At the r2SCAN+U level, NiTi3Sn2P6O24 [R3, No. 146] shows an E_form of -2.56 eV/atom.
At the r2SCAN meta-GGA level, OsCuLaSrO6 [P1, No. 1] shows an E_form of -2.19 eV/atom.
At the r2SCAN meta-GGA level, intermetallic Hf2MoCo [Fm-3m, No. 225] shows an E_form of -0.14 eV/atom.
According to r2SCAN+U, the rubidium silver plutonium chloride Rb2AgPuCl6 [I4/m, No. 87] has an E_form of -2.03 eV/atom.
At the r2SCAN+rVV10 level, Au4Cs8Br3Cl [R-3m, No. 166] shows an E_form of -1.15 eV/atom.
According to r2SCAN meta-GGA, HfVFe [Amm2] has an E_form of -0.14 eV/atom.
According to r2SCAN+rVV10, Cs2NaNbBr6 [Fm-3m] has an E_form of -1.63 eV/atom.
According to r2SCAN meta-GGA, Ti2WSn [P4/mmm] has an E_form of -0.22 eV/atom.
At the r2SCAN+rVV10 level, titanium tetranitrate [P21/c, No. 14] shows an E_form of -0.81 eV/atom.
According to r2SCAN+rVV10, C2H6Zn [P21/c] has an E_form of -0.06 eV/atom.
At the r2SCAN meta-GGA level, YScSe2 [R3m] shows an E_form of -1.86 eV/atom.
At the r2SCAN meta-GGA level, the hafnium copper arsenide Hf2CuAs [P21/m, No. 11] shows an E_form of -0.70 eV/atom.